Simulation summary

| Compound | Symmetry | Case | Functional | Remark | Result |
|---|---|---|---|---|---|
| AlN | - | Ge substituting for Al adjacent to Be substituting for Al, charge +1, spin 1/2, about C1 symmetry, nucleus: N with 4 Al at 1.89 to 1.90 Å, 2.89 Å from the atom with the most spin | PBEsol on HSE06 geometries | - | isotropic part of the nitrogen-14 hyperfine tensor 2.39 MHz; ¹⁴N anisotropic hyperfine constant b (A∥ = a + 2b) 3.16 MHz; e²Qq/h (¹⁴N) 0.34 MHz; spin-up minus spin-down electron count in the atom's Voronoi cell 0.059 electrons |
| GaN | - | F interstitial adjacent to Mn substituting for Ga, charge +1, spin 1, about Cs symmetry, nucleus: N with 1 Mn at 1.90 Å and 3 Ga at 1.97 to 2.10 Å, 1.9 Å from the atom with the most spin, mean of 2 alike | r2SCAN on HSE06 geometries | may be spin-contaminated; in a test radical the isotropic part was over 25% off the all-electron value | isotropic part of the nitrogen-14 hyperfine tensor -2.47 MHz; ¹⁴N anisotropic hyperfine constant b (A∥ = a + 2b) -2.86 MHz |
| h-BN | No. 194 | N-site vacancy adjacent to Si substituting for B, at the measured lattice, charge +1, spin 1/2, about C2 symmetry, nucleus: N with 2 B at 1.44 to 1.47 Å and 1 Si at 1.71 Å, 2.83 Å from the atom with the most spin, mean of 2 alike | DD-PBE0 on HSE06 geometries | - | isotropic part of the nitrogen-14 hyperfine tensor 5.90 MHz; ¹⁴N anisotropic hyperfine constant b (A∥ = a + 2b) 1.51 MHz; e²Qq/h (¹⁴N) 0.64 MHz; spin-up minus spin-down electron count in the atom's Voronoi cell 0.023 electrons |